DFT results

Q: What does harmonic transition-state theory on RPBE//rev-vdW-DF2 give for TiCl3(ads) → TiCl2(ads) + Cl(ads) on TiSi2(111) (C54 phase, Si termination, Si precoverage 13.2 nm⁻²) (1.36 nm² cell) (remark: the search may have missed a lower arrangement of the layer)?
A: The log10 of the forward rate constant in s⁻¹ (200 °C) is -0.6, the log10 of the forward rate constant in s⁻¹ (300 °C) is 1.6 and the log10 of the forward rate constant in s⁻¹ (400 °C) is 3.2.

Task: estimate the harmonic transition-state theory on optB88-vdW//rev-vdW-DF2 result for the reaction SiCl3I* → SiCl3* + I* on Si-terminated PtSi(011) (axes b < a < c) (remark: the same calculation in rev-vdW-DF2 missed its lab check on barriers).
Answer: log10 of the forward rate constant in s⁻¹ (200 °C) 7.8, log10 of the forward rate constant in s⁻¹ (300 °C) 8.6, log10 of the forward rate constant in s⁻¹ (400 °C) 9.2, log10 of the backward rate constant in s⁻¹ (300 °C, per site at unit coverages) -5.2 and log10 of the reaction probability per collision from the gas (300 °C) -3.2

Q: What does harmonic transition-state theory on RPBE//rev-vdW-DF2 give for the surface reaction SiCl3N(C(CH3)(NCH(CH3)2))(CH(CH3)2)(ads) → SiCl2N(C(CH3)(NCH(CH3)2))(CH(CH3)2)(ads) + Cl(ads) on NiSi2(111) (Si termination) (remark: a lower, chelated state may have been missed; the saddle is mainly another motion than the bond's breaking; the reactant is unbound in this method, so this means little)?
A: The log10 of the forward rate constant in s⁻¹ (200 °C) is -4.9, the log10 of the forward rate constant in s⁻¹ (300 °C) is -2.1 and the log10 of the forward rate constant in s⁻¹ (400 °C) is -0.1.

Task: estimate the harmonic transition-state theory on r2SCAN+rVV10//rev-vdW-DF2 result for CH3C(CH3)O* dissociation to CH3C(CH2)O* + H* at the (0001) surface of ruthenium (remark: the same calculation in rev-vdW-DF2 missed its lab check on barriers).
Answer: log10 of the forward rate constant in s⁻¹ (200 °C) 11.3, log10 of the forward rate constant in s⁻¹ (300 °C) 11.6, log10 of the forward rate constant in s⁻¹ (400 °C) 11.8, log10 of the backward rate constant in s⁻¹ (300 °C, per site at unit coverages) 4.3 and log10 of the reaction probability per collision from the gas (300 °C) 0.0

Q: What does harmonic transition-state theory on r2SCAN+rVV10//rev-vdW-DF2 give for the reaction O2* → 2 O* on N/Ti-terminated TiN(100) (remark: the same calculation in rev-vdW-DF2 missed its lab check on barriers; no saddle was found on the path)?
A: The log10 of the forward rate constant in s⁻¹ (200 °C) is 13.0, the log10 of the forward rate constant in s⁻¹ (300 °C) is 13.0, the log10 of the forward rate constant in s⁻¹ (400 °C) is 13.1, the log10 of the backward rate constant in s⁻¹ (300 °C, per site at unit coverages) is -17.3 and the log10 of the reaction probability per collision from the gas (300 °C) is 0.0.

Q: What does harmonic transition-state theory on RPBE//rev-vdW-DF2 give for splitting of SiCl2SiCl3* into SiCl3* + SiCl2* on the mixed cobalt/silicon-terminated CoSi(100) surface (remark: an adsorbate has partly split; the saddle has no imaginary mode on a rigid slab; the barrier may be far too high, as the path may not begin at the reactant's lowest pose)?
A: The log10 of the forward rate constant in s⁻¹ (200 °C) is 9.7, the log10 of the forward rate constant in s⁻¹ (300 °C) is 10.3 and the log10 of the forward rate constant in s⁻¹ (400 °C) is 10.7.

Q: What does harmonic transition-state theory on optB88-vdW//rev-vdW-DF2 give for the reaction MoO2(acac)2* → MoO2(acac)* + acac* on Mo(111) (acac: acetylacetonate) (remark: the same calculation in rev-vdW-DF2 missed its lab check on barriers; no saddle, as the path falls straight to the products)?
A: The log10 of the forward rate constant in s⁻¹ (200 °C) is 11.3, the log10 of the forward rate constant in s⁻¹ (300 °C) is 11.6, the log10 of the forward rate constant in s⁻¹ (400 °C) is 11.8, the log10 of the backward rate constant in s⁻¹ (300 °C, per site at unit coverages) is 1.1 and the log10 of the reaction probability per collision from the gas (300 °C) is 0.0.

Task: estimate the harmonic transition-state theory on rev-vdW-DF2 result for the surface reaction CH2CHCHO(ads) + O(ads) → CH2CHCO(ads) + OH(ads) on Rh(111) (remark: this method missed its lab check on barriers).
Answer: log10 of the forward rate constant in s⁻¹ (200 °C, per site at unit coverages) -0.9, log10 of the forward rate constant in s⁻¹ (300 °C, per site at unit coverages) 1.7, log10 of the forward rate constant in s⁻¹ (400 °C, per site at unit coverages) 3.5 and log10 of the backward rate constant in s⁻¹ (300 °C, per site at unit coverages) 1.0

Q: What does harmonic transition-state theory on rev-vdW-DF2 give for Al(C2H5)* + H* → Al* + C2H6* on the Al-terminated Al3Ti(110) surface (remark: this method missed its lab check on barriers)?
A: The log10 of the forward rate constant in s⁻¹ (200 °C, per site at unit coverages) is -5.0, the log10 of the forward rate constant in s⁻¹ (300 °C, per site at unit coverages) is -1.8, the log10 of the forward rate constant in s⁻¹ (400 °C, per site at unit coverages) is 0.4 and the log10 of the backward rate constant in s⁻¹ (300 °C, per site at unit coverages) is -2.7.

Task: estimate the harmonic transition-state theory on optB88-vdW//rev-vdW-DF2 result for the reaction Ni(CH2CHCH2)(Cp)* → Ni(Cp)* + CH2CHCH2* on Al/Ni-terminated NiAl(110) precovered with 2.1 CH2CHCH2 per nm² (0.94 nm² cell) (remark: the same calculation in rev-vdW-DF2 missed its lab check on clean surfaces' barriers; DFT didn't follow the whole path; may be too fast, as any rise to the separated fragments isn't counted).
Answer: log10 of the forward rate constant in s⁻¹ (200 °C) 2.9, log10 of the forward rate constant in s⁻¹ (300 °C) 4.7, log10 of the forward rate constant in s⁻¹ (400 °C) 6.0 and log10 of the reaction probability per collision from the gas (300 °C, if the layer doesn't block it) -5.2

Task: estimate the harmonic transition-state theory on r2SCAN+rVV10//rev-vdW-DF2 result for the reaction Si2H6* → SiH3SiH2* + H* on Si-terminated IrSi(011) (axes b < a < c) (remark: the same calculation in rev-vdW-DF2 missed its lab check on barriers; it probably has a faster way to split).
Answer: log10 of the forward rate constant in s⁻¹ (200 °C) 10.2, log10 of the forward rate constant in s⁻¹ (300 °C) 10.5, log10 of the forward rate constant in s⁻¹ (400 °C) 10.7 and log10 of the reaction probability per collision from the gas (300 °C) -0.7

Q: What does harmonic transition-state theory on r2SCAN+rVV10//rev-vdW-DF2 give for the reaction Ir(CH2CHCH2)(CO)* → Ir(CO)* + CH2CHCH2* on Ir(211) (remark: the same calculation in rev-vdW-DF2 missed its lab check on barriers)?
A: The log10 of the forward rate constant in s⁻¹ (200 °C) is 11.6, the log10 of the forward rate constant in s⁻¹ (300 °C) is 11.8, the log10 of the forward rate constant in s⁻¹ (400 °C) is 11.9 and the log10 of the backward rate constant in s⁻¹ (300 °C, per site at unit coverages) is 7.6.

Q: What does harmonic transition-state theory on r2SCAN+rVV10//rev-vdW-DF2 give for the reaction CN* → C* + N* on N-terminated ε-TaN(10-11) (remark: the same calculation in rev-vdW-DF2 missed its lab check on barriers)?
A: The log10 of the forward rate constant in s⁻¹ (200 °C) is -10.8, the log10 of the forward rate constant in s⁻¹ (300 °C) is -6.6, the log10 of the forward rate constant in s⁻¹ (400 °C) is -3.7 and the log10 of the backward rate constant in s⁻¹ (300 °C, per site at unit coverages) is -5.5.

Q: What does harmonic transition-state theory on r2SCAN+rVV10//rev-vdW-DF2 give for the reaction Cu(acac)2* → Cu(CH3C(O)CHC(CH2)O)(acac)* + H* on Al-terminated θ-CuAl2(001) precovered with 1.1 acac per nm² (1.83 nm² cell, acac: acetylacetonate) (remark: the same calculation in rev-vdW-DF2 missed its lab check on clean surfaces' barriers; it may split as it lands; may be too fast, as any rise to the separated fragments isn't counted)?
A: The log10 of the forward rate constant in s⁻¹ (200 °C) is 2.6, the log10 of the forward rate constant in s⁻¹ (300 °C) is 4.2 and the log10 of the forward rate constant in s⁻¹ (400 °C) is 5.4.

Task: estimate the harmonic transition-state theory on RPBE//rev-vdW-DF2 result for AlH(CH3)F_ads → AlH(CH3)_ads + F_ads on aluminum-terminated Al3Ta(110).
Answer: log10 of the forward rate constant in s⁻¹ (200 °C) 7.3, log10 of the forward rate constant in s⁻¹ (300 °C) 8.4, log10 of the forward rate constant in s⁻¹ (400 °C) 9.1, log10 of the backward rate constant in s⁻¹ (300 °C, per site at unit coverages) 12.8 and log10 of the reaction probability per collision from the gas (300 °C) 0.0

Q: What does harmonic transition-state theory on RPBE//rev-vdW-DF2 give for CH3NH* → CH3N* + H* on Al/Co-terminated CoAl(110)?
A: The log10 of the forward rate constant in s⁻¹ (200 °C) is 8.9, the log10 of the forward rate constant in s⁻¹ (300 °C) is 9.6, the log10 of the forward rate constant in s⁻¹ (400 °C) is 10.2 and the log10 of the backward rate constant in s⁻¹ (300 °C, per site at unit coverages) is 2.4.